ωB97M-V without VV10//ωB97X-D3(BJ) predicts that gaseous ReO(NH2) (name: amidooxorhenium) (remark: not checked against measurements) has a static isotropic electronic polarizability α$_{iso}$ of 9.23 Å³.
ωB97M-V without VV10//ωB97X-D3(BJ) predicts that gaseous CdF (name: cadmium monofluoride) (remark: not checked against measurements) has a static isotropic electronic polarizability α$_{iso}$ of 6.13 Å³.
ωB97M-V without VV10//ωB97X-D3(BJ) predicts that gaseous Ru(acac)(cod) (name: (acetylacetonato)(1,5-cyclooctadiene)ruthenium) (remark: not checked against measurements) has a static isotropic electronic polarizability α$_{iso}$ of 29.2 Å³.
ωB97M-V without VV10//ωB97X-D3(BJ) gives gaseous As(vinyl) (name: vinylarsenic) (remark: not checked against measurements) a static isotropic electronic polarizability α$_{iso}$ of 8.80 Å³.
ωB97M-V without VV10//ωB97X-D3(BJ) gives gaseous SiF3(SH) (name: trifluoro(sulfanyl)silane) (remark: not checked against measurements) a static isotropic electronic polarizability α$_{iso}$ of 6.43 Å³.
ωB97M-V without VV10//ωB97X-D3(BJ) gives gaseous SF5Cl (name: chloropentafluorosulfur) (remark: not checked against measurements) a static isotropic electronic polarizability α$_{iso}$ of 6.57 Å³.
ωB97M-V without VV10//ωB97X-D3(BJ) gives gaseous VO2(OH) (name: hydroxodioxovanadium) (remark: not checked against measurements) a static isotropic electronic polarizability α$_{iso}$ of 6.12 Å³.
ωB97M-V without VV10//ωB97X-D3(BJ) predicts that gaseous SnCl2(NH3) (name: amminedichlorotin) (remark: not checked against measurements) has a static isotropic electronic polarizability α$_{iso}$ of 12.6 Å³.
ωB97M-V without VV10//ωB97X-D3(BJ) predicts that gaseous GaCp (name: (cyclopentadienyl)gallium) (remark: not checked against measurements) has a static isotropic electronic polarizability α$_{iso}$ of 12.9 Å³.
ωB97M-V without VV10//ωB97X-D3(BJ) predicts that gaseous BeH2 (name: beryllium dihydride) (remark: not checked against measurements) has a static isotropic electronic polarizability α$_{iso}$ of 3.03 Å³.
ωB97M-V without VV10//ωB97X-D3(BJ) predicts that gaseous SiF2(NMe2) (name: (dimethylamido)difluorosilicon) (remark: not checked against measurements) has a static isotropic electronic polarizability α$_{iso}$ of 9.52 Å³.
ωB97M-V without VV10//ωB97X-D3(BJ) gives gaseous AsO(OH) (name: hydroxooxoarsenic) (remark: not checked against measurements) a static isotropic electronic polarizability α$_{iso}$ of 5.23 Å³.
ωB97M-V without VV10//ωB97X-D3(BJ) predicts that gaseous Si(vinyl)2 (name: divinylsilicon) (remark: not checked against measurements) has a static isotropic electronic polarizability α$_{iso}$ of 13.0 Å³.
ωB97M-V without VV10//ωB97X-D3(BJ) predicts that gaseous SiF2(NCO) (name: difluoro(isocyanato)silicon) (remark: not checked against measurements) has a static isotropic electronic polarizability α$_{iso}$ of 7.13 Å³.
ωB97M-V without VV10//ωB97X-D3(BJ) predicts that gaseous TaCl5(SMe2) (name: pentachloro(dimethyl sulfide)tantalum) (remark: not checked against measurements) has a static isotropic electronic polarizability α$_{iso}$ of 24.4 Å³.
ωB97M-V without VV10//ωB97X-D3(BJ) predicts that gaseous GeMeF3 (name: trifluoro(methyl)germane) (remark: not checked against measurements) has a static isotropic electronic polarizability α$_{iso}$ of 6.00 Å³.